MnPtTeSe (Pmma), 1 + 1 superlattice by HSE (remark: not the ground state) => net magnetic moment 1.10 μB per atom
TaSTe, isolated sheet, bilayer, 0° twist, S atop Ta by GGA-PBEsol (remark: doubtful) => work function 4.26 eV